HSE06 predicts that Nb11W (Immm) (at a pressure of 10 GPa) has a calculated band gap Eg of 0.00 eV.
LDA predicts that W2MoSe3STe2 (P1) (P1 configuration, 46% heteroatomic pairs) has a calculated band gap Eg of 0.86 eV.
optB88-vdW gives Cu3SbTe4 (I-42m) (+3% biaxial strain in the (001) plane) a calculated band gap Eg of 0.00 eV.
vdW-DF-C09 predicts that K4CdZnSn2 (Cm) has a calculated band gap Eg of 0.17 eV.
vdW-DF-cx predicts that Sn5CdSe6 (C2/m) (cell parameters taken from Sn5GeSe6) has a calculated band gap Eg of 0.15 eV.
rSCAN predicts that RuIrO4 (Cmmm) (+2% uniaxial strain along [010]) has a calculated band gap Eg of 0.00 eV.
LAK gives Mo2InGaO8 (Imm2) (at 7.5 GPa) a calculated band gap Eg of 0.00 eV.
HSE06 gives Zr3Fe2Ni (I4/mmm) a calculated band gap Eg of 0.00 eV.
HSE06+D3(BJ) gives SnAu2H8 (P-1) (+1.6% strain applied along the [100] axis) a calculated band gap Eg of 0.00 eV.
PBEsol predicts that VRh8 (I4/mmm) (at a pressure of 6 GPa) has a calculated band gap Eg of 0.00 eV.
HSE06+D3(BJ) gives 1T-Nb2CS2 (P-3m1) (at 1.5 GPa) a calculated band gap Eg of 0.00 eV. In the lab, Nb2CS2 (MXene) at ambient pressure shows a band gap of 0 eV (a metal, no gap).
PBEsol+SOC predicts that UPb (P4/mmm) has a calculated band gap Eg of 0.00 eV.
HSE06 predicts that Li2MgI4 (Cmmm) has a calculated band gap Eg of 4.41 eV.
HSE06 predicts that Sn3Ge2Si (P3m1) (under biaxial strain of -0.75% in the (0001) plane) has a calculated band gap Eg of 0.00 eV.
r2SCAN gives TiNiSi2 (P4/mmm) a calculated band gap Eg of 0.00 eV.
revPBE0 gives BiNS2F6 (Cmmm) (under +0.75% shear between [100] and [010]) a calculated band gap Eg of 3.69 eV.
HSE06 gives In4SiS4 (Cc) (+1% strain applied along the [010] axis) a calculated band gap Eg of 0.90 eV.
r2SCAN predicts that KBrI6 (C2/m) has a calculated band gap Eg of 1.11 eV.
PBEsol predicts that Ca2ScIn9 (I4/mmm) has a calculated band gap Eg of 0.00 eV.
PBEsol predicts that Zr3Co4Si4 (Immm) ((001)-plane biaxial strain: -2.4%, cell clamped out of plane) has a calculated band gap Eg of 0.00 eV.
PBEsol gives W6AgSe8 (R-3) a calculated band gap Eg of 0.00 eV.
r2SCAN gives Mo2Co2Al (Immm) a calculated band gap Eg of 0.00 eV.
PBEsol+DMFT gives Y2FeC2 (C2/m) (under biaxial strain of -1.5% in the (001) plane) a calculated band gap Eg of 0.00 eV.
M06-2X gives B4SbAsP2 (Pm) (under +3% shear between [010] and [001]) a calculated band gap Eg of 3.13 eV.
HSE12s gives TaNbSn4 (I422) (under biaxial strain of +3% in the (110) plane) a calculated band gap Eg of 0.00 eV.
PBEsol gives TiNbMoCu (Pmmm) (under biaxial strain of +1.5% in the (001) plane) a calculated band gap Eg of 0.00 eV.
HSE06 gives TiSn2 (Fddd) (cell parameters taken from MoSn2) a calculated band gap Eg of 0.00 eV.
revM06 predicts that Cs4CdZnSn2 (C2/m) has a calculated band gap Eg of 2.00 eV.
r2SCAN predicts that Pb4Sn3Se2Te5 (R3m) ((0001)-plane biaxial strain: -2.25%, cell clamped out of plane) has a calculated band gap Eg of 0.17 eV.
PBEsol gives NbSnS2Se2 (P-3m1) a calculated band gap Eg of 0.00 eV.
LDA predicts that Sr3Hg2P4 (C2/m) (cell parameters taken from Sr3Zn2P4) has a calculated band gap Eg of 0.00 eV.
HSE12 gives Mo2Sb3 (R-3c) a calculated band gap Eg of 0.00 eV.